With DFT-r2SCAN, we obtain for Zr2CoB6 [Pbam] a states at the Fermi level per eV per atom of its element (Zr 4d) of 0.25, a states at the Fermi level per eV per atom of its element (Co 3d) of 0.54 and a states at the Fermi level per eV per atom of its element (B 2p) of 0.056. Calculations on Y8SiSe3S4 [R-3m] with DFT-r2SCAN yield a states at the Fermi level per eV per atom of its element (Y 4d) of 0.64, a states at the Fermi level per eV per atom of its element (Si 3p) of 0.12, a states at the Fermi level per eV per atom of its element (Se 4p) of 0.080 and a states at the Fermi level per eV per atom of its element (S 3p) of 0.059. Calculations on Sr2Pd3Sb2As [Immm] with DFT-r2SCAN yield a states at the Fermi level per eV per atom of its element (Sr 4d) of 0.19, a states at the Fermi level per eV per atom of its element (Pd 4d) of 0.23, a states at the Fermi level per eV per atom of its element (Sb 5s) of 0.031, a states at the Fermi level per eV per atom of its element (Sb 5p) of 0.40, a states at the Fermi level per eV per atom of its element (As 4s) of 0.015 and a states at the Fermi level per eV per atom of its element (As 4p) of 0.23. Calculations on Au2LaSb [Pmmn] with DFT-r2SCAN yield a states at the Fermi level per eV per atom of its element (La 5d) of 0.50, a states at the Fermi level per eV per atom of its element (La 4f) of 0.10, a states at the Fermi level per eV per atom of its element (Au 5d) of 0.050, a states at the Fermi level per eV per atom of its element (Sb 5s) of 0.044 and a states at the Fermi level per eV per atom of its element (Sb 5p) of 0.35. Calculations on Ba6Rh2PtAu [R3] with DFT-r2SCAN yield a states at the Fermi level per eV per atom of its element (Ba 5d) of 0.66, a states at the Fermi level per eV per atom of its element (Rh 4d) of 0.22, a states at the Fermi level per eV per atom of its element (Pt 5d) of 0.071 and a states at the Fermi level per eV per atom of its element (Au 5d) of 0.025. With DFT-r2SCAN, we obtain for InPdTi2 [P21/m] a states at the Fermi level per eV per atom of its element (Ti 3d) of 0.73, a states at the Fermi level per eV per atom of its element (Pd 4d) of 0.22, a states at the Fermi level per eV per atom of its element (In 5s) of 0.022 and a states at the Fermi level per eV per atom of its element (In 5p) of 0.30. Calculations on TaAu3 [P4/mmm] with DFT-r2SCAN yield a states at the Fermi level per eV per atom of its element (Ta 5d) of 1.12 and a states at the Fermi level per eV per atom of its element (Au 5d) of 0.12. With DFT-r2SCAN, we obtain for Bi5Pd6Ca3 [Immm] a states at the Fermi level per eV per atom of its element (Ca 3d) of 0.29, a states at the Fermi level per eV per atom of its element (Pd 4d) of 0.29, a states at the Fermi level per eV per atom of its element (Bi 6s) of 0.035 and a states at the Fermi level per eV per atom of its element (Bi 6p) of 0.49. With r²SCAN+U, we obtain for U4CeO10 [R-3m] a states at the Fermi level per eV per atom of its element (Ce 5d) of 0.007, a states at the Fermi level per eV per atom of its element (Ce 4f) of 3.67, a states at the Fermi level per eV per atom of its element (U 6d) of 0.015, a states at the Fermi level per eV per atom of its element (U 5f) of 0.55 and a states at the Fermi level per eV per atom of its element (O 2p) of 0.048. With DFT-r2SCAN, we obtain for PtRh2Ca8 [Cm] a states at the Fermi level per eV per atom of its element (Ca 3d) of 0.46, a states at the Fermi level per eV per atom of its element (Rh 4d) of 0.23 and a states at the Fermi level per eV per atom of its element (Pt 5d) of 0.11. With DFT-r2SCAN, we obtain for Zn4TaHf [F-43m] a states at the Fermi level per eV per atom of its element (Hf 5d) of 0.85, a states at the Fermi level per eV per atom of its element (Ta 5d) of 1.33 and a states at the Fermi level per eV per atom of its element (Zn 3d) of 0.016. Calculations on ZnIrHfSc [F-43m] with DFT-r2SCAN yield a states at the Fermi level per eV per atom of its element (Sc 3d) of 0.38, a states at the Fermi level per eV per atom of its element (Hf 5d) of 0.61, a states at the Fermi level per eV per atom of its element (Ir 5d) of 0.22 and a states at the Fermi level per eV per atom of its element (Zn 3d) of 0.011. With r²SCAN+rVV10, we obtain for Sn3SrSb4 [Pnma] a states at the Fermi level per eV per atom of its element (Sr 4d) of 0.017, a states at the Fermi level per eV per atom of its element (Sn 5s) of 0.007, a states at the Fermi level per eV per atom of its element (Sn 5p) of 0.012, a states at the Fermi level per eV per atom of its element (Sb 5s) of 0.004 and a states at the Fermi level per eV per atom of its element (Sb 5p) of 0.020. With DFT-r2SCAN, we obtain for Al2Cu6Mg [C2/c] a states at the Fermi level per eV per atom of its element (Cu 3d) of 0.069 and a states at the Fermi level per eV per atom of its element (Al 3p) of 0.34. With DFT-r2SCAN, we obtain for Mg14NiSn [P-6m2] a states at the Fermi level per eV per atom of its element (Ni 3d) of 0.45, a states at the Fermi level per eV per atom of its element (Sn 5s) of 0.049 and a states at the Fermi level per eV per atom of its element (Sn 5p) of 0.41. With DFT-r2SCAN, we obtain for SnRh2Si [Pmmn] a states at the Fermi level per eV per atom of its element (Rh 4d) of 0.27, a states at the Fermi level per eV per atom of its element (Sn 5s) of 0.046, a states at the Fermi level per eV per atom of its element (Sn 5p) of 0.24 and a states at the Fermi level per eV per atom of its element (Si 3p) of 0.16.